First-principles data

CGeSi₃Sn₅ [Cm], at a pressure of 0.5 GPa | DFT (r2SCAN) (remark: without LO-TO splitting) | ω_max(Γ): 551 1/cm